Relaxed structures from a DFT study of these cases:
- N on O's site with added F near the interface of amorphous SiO2 on amorphous InGaZnO4
- N on O's site near the interface of amorphous SiO2 on amorphous InGaZnO4

They can include metastable forms and reference structures, such as a clean host or a free molecule. Learned potentials proposed many of the starting structures, and made any amorphous part.

A periodic cell (FGa20In20NO149Si35Zn20, charge +1, net moment 1 μB), relaxed in HSE06:
246
Lattice="11 0 0 0 11 0 0 0 26.3236" pbc="T T T"
O 4.782 10.334 0.004
Si 9.384 10.078 0.122
O 7.723 10.098 0.205
O 6.767 1.923 0.356
O 9.974 0.563 0.467
Zn 8.83 2.14 0.454
O 4.632 3.722 0.541
Zn 0.542 5.797 0.539
O 1.65 7.494 0.533
O 2.012 2.43 0.59
Ga 6.278 0.198 0.676
O 2.128 10.425 0.716
In 5.432 5.803 0.952
O 9.635 6.089 0.953
O 6.721 7.473 1.115
O 10.058 9.064 1.182
In 0.877 0.868 1.482
O 9.15 3.357 1.904
Zn 2.986 3.647 1.919
In 8.695 7.579 1.901
Ga 1.059 8.663 1.967
O 1.177 4.769 2.145
O 6.09 10.875 2.442
Ga 10.738 3.721 2.733
O 4.372 5.486 2.687
Zn 4.731 9.433 2.73
O 2.818 8.624 2.821
O 0.77 10.333 3.018
O 0.428 2.063 3.086
O 6.113 3.011 3.125
O 0.052 7.517 3.119
Zn 7.954 2.672 3.22
O 3.389 2.542 3.441
O 8.243 8.645 3.59
Zn 3.709 7.072 3.701
Zn 7.657 10.467 3.676
Ga 5.585 4.625 3.834
In 5.157 1.378 3.947
O 7.106 5.663 3.868
O 8.699 1.076 3.958
Zn 0.855 5.916 3.968
Ga 2.289 10.102 4.094
O 3.987 10.688 4.069
O 5.261 8.188 4.198
O 10.369 4.555 4.366
In 10.698 0.795 4.607
Zn 6.946 7.469 4.816
In 10.026 8.293 4.783
O 2.486 6.312 4.979
Ga 2.699 2.336 5.114
O 6.522 0.147 5.186
O 1.724 0.774 5.338
In 8.488 4.972 5.322
O 4.833 4.674 5.524
Zn 5.268 9.667 5.538
O 7.328 3.244 5.614
O 1.807 9.196 5.581
O 9.977 10.124 5.633
O 8.624 7.001 5.761
O 1.85 3.758 5.907
O 4.391 1.995 5.95
O 0.199 7.013 6.036
In 7.999 1.295 6.22
O 10.059 1.943 6.296
Zn 10.949 3.728 6.318
Ga 3.183 5.096 6.311
Ga 1.863 7.625 6.449
Ga 5.71 3.425 6.669
O 6.305 8.333 6.889
O 4.069 10.071 7.024
O 9.547 4.831 7.177
In 1.993 10.626 7.189
Ga 10.014 6.635 7.406
O 3.213 6.751 7.398
Ga 4.69 0.768 7.597
O 6.232 1.833 7.649
Zn 10.052 9.961 7.571
Zn 4.62 8.19 7.802
O 3.577 4.068 7.878
O 8.134 10.667 7.875
O 6.32 4.641 8.011
O 9.355 8.215 8.08
Ga 7.592 8.829 8.067
O 1.632 8.76 8.249
O 2.977 1.22 8.267
Zn 10.375 1.754 8.341
O 0.338 0.1 8.404
O 8.55 2.265 8.65
Ga 2.367 2.919 8.651
O 0.531 3.325 8.681
O 0.42 6.224 8.707
Ga 7.745 3.911 8.922
O 5.643 10.871 9.02
Ga 7.264 0.871 9.118
Zn 4.734 4.696 9.284
In 2.216 7.121 9.433
Ga 10.73 4.794 9.584
O 8.84 5.234 9.739
O 4.339 8.025 9.721
O 7.383 8.346 9.88
Zn 0.994 9.739 10.002
O 2.846 3.017 10.418
N 6.75 3.208 10.447
O 3.453 5.746 10.478
In 4.746 9.925 10.537
Ga 7.949 6.657 10.618
O 5.579 3.713 10.752
O 7.704 0.408 10.862
O 2.685 10.284 11.007
O 10.464 10.369 10.983
O 1.398 7.998 11.214
In 8.583 9.554 11.229
O 0.406 4.993 11.308
Ga 4.701 6.919 11.329
In 2.91 1.28 11.438
O 6.381 6.18 11.435
Zn 2.324 4.465 11.537
O 9.743 2.357 11.561
O 4.952 0.726 11.664
O 9.123 7.456 11.776
In 7.757 2.199 12.044
Ga 10.612 0.832 12.096
O 4.689 8.622 12.245
O 1.189 1.655 12.424
In 0.124 6.896 12.47
Zn 10.398 3.835 12.625
F 8.064 4.355 12.6
In 2.576 8.929 12.908
O 4.317 5.909 13.041
In 6.049 4.708 13.081
O 7.548 9.464 13.068
Si 5.101 1.258 13.216
O 5.958 2.62 13.197
O 2.341 4.299 13.518
O 3.576 1.517 13.607
O 2.029 6.953 13.623
O 9.879 10.914 13.571
O 10.181 5.481 13.714
Zn 8.495 7.865 13.749
Ga 5.713 9.184 13.764
O 10.395 8.319 13.92
O 5.889 0.098 14.016
Si 3.002 5.717 14.013
O 1.337 10.12 13.979
O 8.294 1.929 14.197
Zn 7.891 0.047 14.253
In 1.813 2.335 14.337
O 10.788 2.823 14.314
Si 10.82 9.813 14.349
O 6.548 7.734 14.563
O 4.002 9.205 14.664
O 6.339 5.134 15.037
Si 9.438 2.549 15.153
Si 9.704 5.407 15.249
O 8.556 6.568 15.442
O 3.407 5.66 15.573
Si 6.889 6.509 15.572
O 9.009 4.018 15.692
O 10.366 10.001 15.908
O 10.993 5.697 16.159
Si 4.01 9.598 16.243
O 1.993 1.981 16.271
O 9.764 1.554 16.392
O 5.381 10.419 16.488
O 7.9 10.79 16.494
O 2.753 10.459 16.736
Si 9.515 0.019 16.809
O 4.366 3.652 16.977
Si 3.529 5.03 17.064
O 6.515 6.914 17.079
O 4.195 8.278 17.138
Si 6.51 0.142 17.335
Si 2.433 0.932 17.366
O 6.24 1.734 17.384
O 2.02 4.826 17.62
Si 0.55 5.499 17.644
Si 5.207 7.313 17.937
Si 4.928 2.512 17.972
O 4.322 5.972 18.123
O 3.767 1.413 18.175
O 0.627 6.99 18.273
O 9.842 10.762 18.352
O 1.268 0.774 18.469
O 10.531 4.578 18.493
O 6.604 10.528 18.822
Si 10.86 0.695 19.216
O 10.066 2.092 19.34
O 5.807 8.027 19.277
O 5.369 3.177 19.378
O 2.648 8.111 19.596
Si 1.198 7.404 19.708
Si 10.325 3.613 19.764
Si 5.943 9.534 19.908
O 4.418 9.93 20.29
O 3.145 4.046 20.47
O 0.22 8.445 20.461
O 1.369 6.071 20.585
O 0.132 0.067 20.668
O 0.663 3.569 20.655
Si 4.728 3.878 20.669
O 9.085 4.159 20.667
Si 3.374 8.84 20.847
O 5.315 5.373 20.896
Si 1.783 4.61 21.094
O 6.763 9.667 21.284
Si 0.644 9.721 21.375
O 4.08 7.677 21.746
O 2.236 9.644 21.661
O 4.994 2.977 21.982
Si 5.032 6.418 22.093
Si 8.814 3.984 22.245
O 7.556 3.029 22.514
O 6.476 6.973 22.509
O 1.898 4.744 22.694
O 6.152 0.807 22.824
O 10.95 9.664 22.811
Si 6.848 10.348 22.766
O 10.178 3.451 22.919
O 8.925 8.021 22.873
Si 6.135 2.405 22.961
O 8.538 5.404 23.008
O 8.443 10.597 23.016
O 4.362 5.561 23.319
Si 7.879 6.868 23.253
Si 9.494 9.446 23.411
Si 2.92 5.06 23.883
O 6.232 9.407 23.902
O 5.778 2.852 24.484
Si 10.584 3.434 24.48
O 0.736 2.311 24.667
O 2.979 3.672 24.733
O 2.388 6.322 24.761
O 7.655 6.9 24.864
O 2.998 0.902 25.022
O 2.912 9.062 25.03
O 9.722 9.474 25.002
O 9.139 3.14 25.204
O 10.917 4.88 25.161
Si 2.236 2.34 25.305
In 6.261 8.424 25.639
In 8.742 5.225 25.683
Si 2.826 7.572 25.701
Si 3.195 10.476 25.823
Si 5.936 3.223 26.049
O 4.382 7.27 26.156
O 6.859 4.563 26.27

A periodic cell (FGa20In20NO149Si35Zn20), relaxed in HSE06:
246
Lattice="11 0 0 0 11 0 0 0 26.3236" pbc="T T T"
Si 9.411 10.089 0.116
O 7.751 10.119 0.214
O 10.033 0.57 0.409
O 6.8 1.937 0.382
Zn 8.88 2.132 0.463
O 4.649 3.724 0.543
Zn 0.566 5.819 0.535
O 1.669 7.527 0.537
O 2.025 2.453 0.577
Ga 6.306 0.21 0.706
O 2.223 10.484 0.731
O 9.666 6.138 0.93
In 5.449 5.811 0.964
O 6.749 7.471 1.107
O 10.083 9.081 1.177
In 0.907 0.88 1.483
O 9.171 3.436 1.843
Zn 2.982 3.666 1.924
In 8.72 7.602 1.907
Ga 1.072 8.664 2
O 1.193 4.797 2.134
O 6.06 10.873 2.456
Ga 10.748 3.745 2.714
O 4.385 5.503 2.698
O 2.826 8.636 2.846
Zn 4.718 9.452 2.777
O 0.788 10.341 2.992
O 0.466 2.101 3.071
Zn 7.958 2.659 3.129
O 6.126 3.029 3.136
O 0.039 7.527 3.123
O 3.398 2.564 3.435
O 8.791 1.029 3.563
O 8.228 8.648 3.589
Zn 3.714 7.083 3.73
Zn 7.683 10.494 3.686
Ga 5.587 4.633 3.857
O 7.104 5.668 3.877
In 5.173 1.407 3.989
Zn 0.83 5.929 4
Ga 2.281 10.153 4.114
O 3.993 10.713 4.115
O 5.258 8.209 4.235
O 10.36 4.564 4.348
In 10.617 0.838 4.566
Zn 6.945 7.476 4.815
In 10.008 8.315 4.788
O 2.473 6.316 4.984
Ga 2.666 2.339 5.091
O 6.593 0.22 5.2
O 1.669 0.785 5.305
In 8.482 4.959 5.332
O 4.818 4.705 5.544
O 1.781 9.21 5.574
Zn 5.317 9.72 5.571
O 9.94 10.156 5.6
O 7.288 3.266 5.667
O 8.614 7.004 5.756
O 4.337 2.002 5.937
O 1.832 3.76 5.915
O 0.184 7.04 6.03
O 9.984 1.96 6.255
Zn 10.932 3.719 6.341
Ga 3.16 5.101 6.332
In 7.915 1.363 6.486
Ga 1.846 7.645 6.45
Ga 5.683 3.503 6.729
O 6.291 8.383 6.901
O 4.046 10.09 7.024
O 9.568 4.866 7.162
In 1.942 10.639 7.172
Ga 9.98 6.675 7.393
O 3.189 6.762 7.395
Zn 9.957 10.03 7.548
Ga 4.617 0.8 7.59
O 6.108 1.906 7.676
Zn 4.602 8.184 7.785
O 3.563 4.077 7.904
O 8.083 10.721 7.934
O 6.29 4.679 8.102
O 9.322 8.25 8.074
Ga 7.562 8.922 8.09
O 2.901 1.235 8.239
O 1.631 8.779 8.251
O 0.29 0.117 8.386
Zn 10.311 1.76 8.383
O 8.488 2.3 8.591
Ga 2.317 2.932 8.633
O 0.482 3.342 8.65
O 0.401 6.256 8.697
Ga 7.683 3.928 9.061
O 5.558 10.974 9.071
Ga 6.978 1.188 9.409
Zn 4.725 4.566 9.405
In 2.203 7.119 9.426
Ga 10.701 4.822 9.557
O 8.828 5.271 9.733
O 4.31 8.021 9.705
O 7.35 8.386 9.886
Zn 0.993 9.746 9.978
O 2.752 3.002 10.412
N 6.733 2.952 10.4
O 3.421 5.736 10.476
In 4.718 9.904 10.53
Ga 7.932 6.698 10.588
O 7.725 0.408 10.947
O 5.516 3.579 10.86
O 2.67 10.294 11.007
O 10.488 10.348 10.996
O 1.399 7.991 11.216
In 8.584 9.569 11.209
O 0.388 5.003 11.287
O 6.357 6.179 11.348
Ga 4.677 6.912 11.304
In 2.95 1.291 11.454
Zn 2.297 4.472 11.531
O 9.816 2.343 11.562
O 4.953 0.667 11.714
O 9.117 7.462 11.76
Ga 10.648 0.801 12.11
In 7.825 2.225 12.077
O 4.673 8.607 12.236
O 1.231 1.591 12.475
In 0.111 6.892 12.459
Zn 10.436 3.825 12.627
F 8.082 4.364 12.551
In 5.995 4.615 12.881
In 2.567 8.916 12.896
O 4.303 5.904 13.007
O 7.547 9.433 13.061
Si 5.139 1.227 13.25
O 6.037 2.55 13.263
O 2.339 4.289 13.513
O 3.621 1.541 13.639
O 2.021 6.941 13.629
O 9.896 10.882 13.578
O 10.194 5.458 13.709
Zn 8.479 7.842 13.735
Ga 5.709 9.165 13.748
O 10.384 8.284 13.936
Si 3.007 5.709 13.997
O 1.342 10.071 14.017
O 5.903 0.055 14.06
Zn 7.905 0.026 14.216
O 8.355 1.897 14.209
O 10.827 2.83 14.34
In 1.846 2.325 14.354
Si 10.821 9.775 14.364
O 6.515 7.726 14.566
O 3.996 9.208 14.656
O 6.322 5.089 14.856
Si 9.478 2.532 15.17
Si 9.687 5.388 15.233
O 8.514 6.524 15.394
Si 6.84 6.432 15.482
O 3.415 5.641 15.562
O 9.019 3.994 15.703
O 10.363 9.971 15.924
O 10.954 5.712 16.164
Si 4.016 9.579 16.235
O 1.997 1.953 16.291
O 9.801 1.538 16.412
O 5.377 10.403 16.517
O 7.909 10.791 16.5
Si 9.522 0.003 16.815
O 2.761 10.431 16.758
O 4.36 3.642 16.989
O 6.463 6.764 17.016
Si 3.513 5.016 17.055
O 4.206 8.241 17.103
Si 6.519 0.136 17.332
Si 2.442 0.905 17.381
O 6.24 1.728 17.385
O 1.997 4.806 17.592
Si 0.532 5.491 17.633
Si 5.208 7.265 17.897
Si 4.928 2.499 17.977
O 4.277 5.96 18.138
O 3.772 1.397 18.19
O 0.623 6.978 18.271
O 9.848 10.746 18.363
O 1.282 0.743 18.492
O 10.526 4.567 18.497
O 6.635 10.527 18.821
Si 10.867 0.675 19.226
O 5.847 8.007 19.211
O 10.085 2.078 19.351
O 5.372 3.16 19.386
O 2.652 8.108 19.572
Si 1.208 7.394 19.697
Si 10.333 3.602 19.768
Si 5.968 9.504 19.875
O 4.441 9.902 20.249
O 3.155 4.023 20.496
O 0.234 8.431 20.461
O 1.397 6.064 20.574
O 0.131 0.049 20.682
O 0.671 3.572 20.659
Si 4.74 3.859 20.681
O 9.088 4.139 20.668
Si 3.39 8.829 20.819
O 5.329 5.355 20.895
Si 1.794 4.607 21.103
O 6.772 9.632 21.262
Si 0.661 9.704 21.377
O 2.26 9.638 21.641
O 4.1 7.666 21.714
O 5.016 2.96 21.994
Si 5.049 6.411 22.084
Si 8.824 3.971 22.248
O 7.576 3.004 22.521
O 6.492 6.962 22.497
O 1.899 4.768 22.701
Si 6.877 10.322 22.74
O 6.177 0.782 22.81
O 10.981 9.63 22.82
O 10.195 3.452 22.914
O 8.946 7.999 22.866
Si 6.157 2.379 22.971
O 8.54 5.391 22.999
O 8.475 10.576 22.968
O 4.37 5.571 23.312
Si 7.89 6.855 23.257
Si 9.513 9.424 23.402
Si 2.927 5.086 23.888
O 6.285 9.374 23.88
O 5.802 2.819 24.497
Si 10.603 3.441 24.477
O 0.766 2.325 24.645
O 2.998 3.7 24.733
O 2.405 6.355 24.761
O 7.667 6.89 24.863
O 3.035 0.932 25.001
O 2.937 9.09 25.032
O 9.714 9.463 24.994
O 9.16 3.138 25.198
O 10.936 4.885 25.158
Si 2.26 2.36 25.298
In 6.287 8.443 25.649
In 8.76 5.215 25.712
Si 2.848 7.603 25.71
Si 3.249 10.511 25.812
Si 5.956 3.22 26.059
O 4.4 7.287 26.164
O 6.865 4.571 26.261
O 4.848 10.358 26.261

A periodic cell (FGa20In20NO149Si35Zn20), relaxed in HSE06:
246
Lattice="11 0 0 0 11 0 0 0 26.3236" pbc="T T T"
O 6.91 4.567 0.029
Si 9.435 10.174 0.08
O 4.792 10.359 0.138
O 7.789 10.162 0.264
O 10.03 0.647 0.439
O 6.79 1.933 0.413
Zn 8.824 2.158 0.429
Zn 0.623 5.846 0.459
O 2.052 2.462 0.618
O 4.675 3.725 0.636
O 1.762 7.497 0.585
O 2.067 10.399 0.705
Ga 6.314 0.206 0.798
O 9.732 6.113 0.895
O 10.23 9.143 1.039
O 6.938 7.506 1.137
In 5.731 5.818 1.317
In 0.913 0.922 1.527
In 8.946 7.691 1.829
O 9.096 3.412 1.858
Zn 2.936 3.839 1.858
Ga 1.078 8.777 1.921
O 1.1 4.841 2.12
O 4.153 5.596 2.623
O 6.125 10.874 2.557
Ga 10.667 3.793 2.704
Zn 4.579 9.627 2.76
O 2.743 8.719 2.889
O 0.661 10.416 3.018
O 0.414 2.164 3.098
Zn 7.822 2.761 3.102
O 10.971 7.612 3.066
O 5.983 2.898 3.24
O 3.596 0.198 3.444
O 8.261 8.781 3.42
O 6.725 5.522 3.49
O 3.406 3.223 3.631
Zn 3.614 7.155 3.707
Ga 5.075 4.415 3.822
Zn 7.674 10.552 3.798
Zn 0.78 6.002 3.886
O 8.579 1.248 4.002
Ga 2.196 10.262 4.102
In 5.17 1.272 4.153
Zn 6.846 7.426 4.163
O 5.162 8.348 4.199
O 10.251 4.646 4.317
In 10.575 0.9 4.597
In 9.906 8.332 4.78
O 2.364 6.373 4.985
Ga 2.596 2.448 5.068
In 8.299 5.045 5.219
O 6.492 0.095 5.349
O 1.629 0.885 5.3
O 8.335 7.046 5.369
O 4.749 4.891 5.61
O 1.764 9.268 5.552
O 9.863 10.193 5.564
O 7.168 3.421 5.773
O 4.275 2.134 5.908
Zn 5.397 9.428 5.878
O 1.716 3.774 6.045
O 0.114 7.158 6.074
O 9.967 2.026 6.303
Zn 10.778 3.828 6.268
Ga 3.027 5.11 6.321
In 7.869 1.469 6.387
Ga 1.848 7.703 6.45
O 3.973 10.402 6.664
Ga 5.527 3.63 6.79
O 9.443 5.007 7.076
O 6.207 8.226 7.171
In 1.939 10.675 7.155
O 3.145 6.666 7.417
Ga 4.584 0.88 7.531
Ga 10.048 6.695 7.5
Zn 9.895 10.075 7.501
O 6.032 2.033 7.691
O 3.576 4.02 7.887
O 8.027 10.774 7.935
Zn 5.161 6.879 8.005
O 9.242 8.269 7.959
O 6.109 4.924 8.209
O 1.666 8.77 8.226
Ga 7.512 8.975 8.17
O 0.253 0.124 8.342
O 2.871 1.241 8.29
Zn 10.256 1.786 8.349
O 8.425 2.385 8.545
Ga 2.235 2.931 8.575
O 0.423 3.354 8.709
O 0.386 6.261 8.775
O 5.531 10.966 8.975
Ga 7.585 4.004 9.051
Ga 6.983 1.171 9.331
In 2.271 7.129 9.421
Zn 4.49 4.348 9.584
Ga 10.671 4.812 9.621
O 8.801 5.29 9.725
O 4.459 7.778 9.685
Zn 1.012 9.739 9.93
O 7.379 8.402 9.963
O 2.802 3.024 10.354
N 6.717 2.952 10.376
In 4.776 9.754 10.378
O 3.344 5.69 10.571
Ga 7.942 6.698 10.655
O 7.75 0.39 10.873
O 5.517 3.522 10.937
O 2.743 10.23 10.884
O 10.529 10.342 10.962
O 1.431 7.985 11.208
In 3.034 1.236 11.305
O 0.355 4.982 11.332
In 8.638 9.579 11.256
O 6.4 6.122 11.422
Ga 4.695 6.81 11.367
O 9.844 2.329 11.537
O 5.009 0.556 11.638
Zn 2.225 4.388 11.575
O 9.165 7.45 11.784
In 7.855 2.174 12.014
Ga 10.709 0.801 12.068
O 4.699 8.566 12.199
O 1.314 1.575 12.353
In 0.163 6.879 12.472
F 8.138 4.304 12.563
Zn 10.382 3.817 12.654
In 6.05 4.546 12.948
In 2.616 8.902 12.86
O 4.359 5.839 13.059
O 7.603 9.418 13.091
Si 5.177 1.149 13.164
O 6.099 2.461 13.226
O 3.663 1.509 13.517
O 2.352 4.258 13.534
O 9.942 10.869 13.525
O 2.075 6.916 13.614
O 10.224 5.459 13.733
Ga 5.744 9.113 13.716
Zn 8.536 7.819 13.761
O 10.441 8.277 13.937
Si 3.035 5.671 14.013
O 1.391 10.079 13.968
O 5.91 10.999 14.028
Zn 7.911 0.02 14.233
O 8.393 1.869 14.201
In 1.894 2.252 14.274
O 10.868 2.758 14.294
Si 10.868 9.78 14.33
O 6.559 7.658 14.522
O 4.042 9.152 14.646
O 6.386 5.032 14.911
Si 9.527 2.495 15.153
Si 9.733 5.372 15.259
O 8.558 6.504 15.435
Si 6.883 6.404 15.496
O 3.434 5.615 15.581
O 9.086 3.959 15.693
O 10.406 9.977 15.889
O 2.088 1.939 16.217
O 0.006 5.684 16.183
Si 4.06 9.552 16.219
O 9.846 1.519 16.409
O 5.423 10.377 16.506
O 7.946 10.773 16.504
O 2.801 10.414 16.713
Si 9.563 10.985 16.805
O 4.408 3.627 17.009
O 6.491 6.78 17.014
Si 3.549 4.993 17.074
O 4.231 8.232 17.117
Si 6.553 0.11 17.341
Si 2.488 0.892 17.328
O 6.276 1.702 17.404
O 2.039 4.779 17.625
Si 0.571 5.456 17.657
Si 5.236 7.257 17.907
Si 4.961 2.474 17.991
O 4.318 5.945 18.145
O 3.802 1.37 18.171
O 0.635 6.939 18.3
O 9.892 10.717 18.349
O 1.303 0.751 18.411
O 10.565 4.527 18.511
O 6.657 10.5 18.831
Si 10.919 0.657 19.194
O 5.872 7.991 19.227
O 10.128 2.049 19.352
O 5.382 3.117 19.415
O 2.659 8.06 19.586
Si 1.21 7.361 19.727
Si 10.373 3.569 19.787
Si 5.963 9.494 19.886
O 4.423 9.879 20.212
O 3.185 4.042 20.524
O 0.242 8.417 20.471
O 0.228 0.039 20.641
O 1.384 6.047 20.63
O 0.707 3.55 20.688
Si 4.768 3.846 20.704
O 9.114 4.096 20.669
Si 3.406 8.791 20.82
O 5.387 5.334 20.897
Si 1.817 4.596 21.15
O 6.704 9.64 21.305
Si 0.695 9.692 21.371
O 4.138 7.64 21.709
O 2.284 9.587 21.664
O 5.032 2.962 22.029
Si 5.093 6.391 22.083
Si 8.85 3.958 22.253
O 6.525 6.971 22.497
O 7.591 3.011 22.551
O 1.946 4.753 22.749
O 10.984 9.672 22.797
Si 6.859 10.339 22.776
O 6.166 0.8 22.886
O 10.222 3.429 22.914
O 8.965 8.023 22.858
O 8.467 10.604 22.894
Si 6.17 2.402 23.024
O 8.589 5.402 22.963
Si 7.931 6.858 23.241
O 4.422 5.543 23.307
Si 9.507 9.471 23.358
Si 3.003 5.043 23.926
O 6.328 9.401 23.958
O 5.834 2.878 24.542
Si 10.644 3.445 24.473
O 0.796 2.321 24.675
O 3.062 3.639 24.747
O 7.71 6.875 24.847
O 2.533 6.29 24.855
O 9.685 9.575 24.944
O 3.033 0.881 25.08
O 10.985 4.896 25.119
O 3.041 9.029 25.1
O 9.193 3.165 25.193
Si 2.288 2.332 25.336
In 8.774 5.217 25.701
In 6.317 8.379 25.686
Si 2.986 7.542 25.803
Si 3.229 10.459 25.893
Si 5.951 3.25 26.122
O 4.53 7.258 26.286

A periodic cell (FGa20In20NO149Si35Zn20, charge -1, net moment 1 μB), relaxed in HSE06:
246
Lattice="11 0 0 0 11 0 0 0 26.3236" pbc="T T T"
O 6.872 4.561 0.013
Si 9.304 10.07 0.081
O 7.614 9.969 0.153
O 9.741 0.552 0.345
O 6.707 1.904 0.384
O 4.632 3.779 0.539
O 1.55 7.508 0.526
Zn 8.843 2.152 0.599
Zn 0.441 5.811 0.6
Ga 6.273 0.167 0.701
O 2.169 2.516 0.709
O 2.142 10.479 0.802
In 5.391 5.808 0.928
O 9.538 6.062 0.996
O 6.663 7.452 1.12
O 9.985 9.06 1.174
In 8.634 7.6 1.906
Ga 0.937 8.721 1.941
Zn 2.987 3.89 1.989
In 1.924 1.025 2.197
O 9.046 3.229 2.17
O 1.055 4.747 2.19
O 6.069 10.778 2.455
O 4.321 5.41 2.675
Zn 4.639 9.39 2.745
O 2.72 8.473 2.841
Ga 10.68 3.627 2.864
O 5.992 2.848 3.149
O 10.968 7.493 3.099
O 0.764 10.264 3.117
O 0.426 2.009 3.264
O 3.532 10.943 3.324
O 3.122 2.532 3.428
Zn 7.871 2.534 3.509
O 8.178 8.562 3.663
Ga 5.569 4.513 3.791
Zn 3.66 6.997 3.756
O 7.03 5.615 3.938
Zn 0.799 5.913 3.939
Zn 7.428 10.314 3.85
In 5.058 1.208 3.994
O 8.581 0.837 4.235
O 5.147 8.199 4.248
Ga 2.259 9.875 4.162
O 10.344 4.554 4.479
In 10.669 0.628 4.634
In 9.966 8.183 4.802
Zn 6.851 7.404 4.856
O 2.431 6.149 4.951
Ga 2.596 2.222 5.186
O 6.144 10.862 5.225
O 1.78 0.568 5.37
O 4.779 4.582 5.45
O 7.348 3.132 5.496
In 8.378 4.965 5.47
O 2.654 9.024 5.703
O 10.577 9.863 5.723
O 8.605 6.986 5.837
O 4.308 1.915 5.881
Zn 5.053 9.314 5.959
O 0.227 7.045 6.117
O 1.894 3.599 6.207
O 10.182 1.886 6.276
Zn 10.916 3.694 6.28
Ga 3.179 4.992 6.305
In 8.017 1.276 6.352
Ga 1.932 7.548 6.547
Ga 5.665 3.493 6.708
O 6.239 7.94 6.929
O 9.554 4.81 7.27
In 2.031 10.509 7.254
O 8.181 10.506 7.418
O 6.19 1.818 7.539
O 6.716 4.862 7.527
O 3.064 6.409 7.459
Ga 10.08 6.641 7.539
O 4.256 10.157 7.54
Ga 4.547 0.971 7.638
Zn 10.062 9.86 7.611
O 4.043 3.919 7.913
Ga 7.547 8.834 7.863
O 2.781 1.315 8.094
O 9.254 8.145 8.248
O 1.637 8.641 8.193
Zn 10.45 1.71 8.323
Zn 5.692 6.628 8.34
O 0.349 0.01 8.433
O 8.557 2.233 8.38
Ga 2.474 3.036 8.548
Ga 7.987 4.013 8.618
O 0.639 3.284 8.785
O 0.428 6.192 8.81
Ga 6.87 1.438 9.328
In 2.346 7.006 9.444
O 4.401 7.673 9.53
O 5.082 0.712 9.595
O 6.869 9.055 9.571
Ga 10.806 4.708 9.662
In 4.769 9.645 9.718
O 6.68 3.237 9.872
Zn 4.928 4.17 9.854
O 8.972 4.948 9.875
Zn 1.013 9.7 10.011
O 6.204 5.895 10.188
O 3.215 3.042 10.309
O 3.492 5.63 10.631
O 7.757 0.639 10.708
O 2.891 10.219 10.707
In 8.417 9.594 10.848
O 10.366 10.313 10.855
In 3.324 1.168 11.135
O 1.425 8.024 11.135
Ga 7.864 5.908 11.163
O 0.531 4.962 11.349
Ga 4.892 6.773 11.339
O 9.79 2.442 11.445
Zn 2.398 4.322 11.548
O 9.055 7.303 11.54
Ga 10.642 0.857 11.85
In 7.723 2.491 11.793
O 1.339 1.559 12.025
O 5.648 2.152 12.136
O 4.663 8.559 12.1
In 0.102 6.9 12.328
N 7.518 4.502 12.445
F 6.613 6.999 12.351
Zn 10.545 3.806 12.603
O 7.537 9.515 12.723
In 2.68 8.866 12.789
O 4.478 5.685 13.111
O 3.611 1.081 13.239
O 9.957 0.01 13.42
Zn 8.432 7.917 13.437
Si 5.167 1.505 13.543
O 2.395 4.146 13.491
O 2.101 6.825 13.455
O 10.091 5.478 13.624
Ga 5.751 9.193 13.56
O 10.335 8.342 13.703
O 5.95 0.101 13.829
Zn 7.933 0.127 13.754
O 1.353 10.044 13.822
In 6.004 4.402 13.935
Si 3.051 5.596 13.935
O 8.241 2.017 14.002
In 1.889 2.057 14.029
O 10.849 2.699 14.178
Si 10.809 9.817 14.165
O 4.079 9.166 14.585
O 5.277 2.648 14.653
O 6.829 8.109 14.711
Si 9.448 2.508 14.974
Si 9.721 5.41 15.201
O 9.017 3.986 15.519
O 3.364 5.624 15.524
O 6.273 5.555 15.531
O 8.691 6.619 15.547
O 10.31 9.978 15.72
Si 7.077 6.887 15.757
O 2.127 1.955 15.998
O 0.053 5.562 16.101
Si 4.06 9.651 16.135
O 9.716 1.515 16.222
O 5.334 10.61 16.366
O 7.876 10.758 16.546
O 2.74 10.454 16.6
Si 9.482 10.981 16.67
Si 3.595 5.101 17.034
O 4.407 3.721 17.051
O 4.275 8.417 17.143
Si 2.473 0.959 17.176
Si 6.491 0.174 17.3
O 6.738 7.387 17.256
O 6.303 1.776 17.446
Si 0.582 5.465 17.611
O 2.101 4.92 17.669
O 3.775 1.417 18.047
Si 4.948 2.52 17.959
O 4.462 6.077 18.005
Si 5.282 7.464 17.957
O 0.553 6.966 18.238
O 9.934 10.739 18.193
O 1.273 0.916 18.259
O 10.588 4.525 18.486
O 6.437 10.518 18.782
Si 10.914 0.693 19.058
O 10.073 2.054 19.292
O 5.325 3.105 19.427
O 5.674 8.06 19.425
O 2.566 8.103 19.588
Si 1.123 7.372 19.68
Si 10.334 3.564 19.756
Si 5.824 9.6 19.946
O 0.128 8.39 20.449
O 4.297 9.964 20.369
O 0.245 0.023 20.481
O 3.102 4.013 20.482
O 1.31 6.03 20.547
O 0.637 3.52 20.699
Si 4.684 3.846 20.686
O 9.097 4.093 20.678
O 5.252 5.351 20.881
Si 3.29 8.806 20.861
Si 1.746 4.591 21.103
Si 0.568 9.695 21.316
O 6.688 9.786 21.286
O 3.995 7.637 21.746
O 2.131 9.543 21.708
O 4.959 2.989 22.025
Si 4.98 6.402 22.075
Si 8.804 3.955 22.261
O 6.433 6.967 22.441
O 7.536 3.002 22.515
O 1.876 4.769 22.696
O 10.792 9.77 22.706
O 8.859 8.022 22.827
Si 6.734 10.361 22.81
O 6.062 0.827 22.924
Si 6.104 2.426 23.004
O 10.136 3.435 23.006
O 8.496 5.4 22.968
O 8.317 10.589 23.115
Si 7.821 6.861 23.211
O 4.341 5.56 23.327
Si 9.404 9.442 23.409
Si 2.89 5.077 23.898
O 6.078 9.351 23.856
O 5.785 2.925 24.51
Si 10.547 3.463 24.577
O 2.358 6.361 24.744
O 0.714 2.378 24.825
O 2.942 3.705 24.765
O 7.57 6.895 24.819
O 9.675 9.367 24.988
O 2.965 0.938 25.085
O 2.825 9.099 25.075
O 10.875 4.953 25.169
O 9.119 3.197 25.331
Si 2.229 2.379 25.419
In 6.189 8.446 25.645
In 8.692 5.277 25.666
Si 2.749 7.598 25.719
Si 3.157 10.502 25.873
Si 5.943 3.23 26.09
O 4.301 7.297 26.195
O 4.76 10.337 26.316
